crystal; space group; theory; bulk modulus K [GPa]
tetragonal ScTe4; P4/mcc, tetragonal; PET-MAD-S 1.6 (machine-learned potential); 28
L12 Pt3Pb; Pm-3m; BEEF-vdW; 150
orthorhombic AsGa2In3Sb4; Imm2, orthorhombic; GGA-PBEsol; 48
monoclinic AlGaIn2S4; C2, monoclinic; GGA-PBEsol; 24
tetragonal HfTe4; P4/mcc, tetragonal; GGA-PBEsol; 30
cubic Al3InN4; Pm-3m, cubic; SevenNet-0 (machine-learned potential); 194
monoclinic CsSe2Ti; C2/c, monoclinic; PBE0; 13
trigonal LiRhS2; P-3m1, trigonal; MACE-MPA-0 (machine-learned potential); 71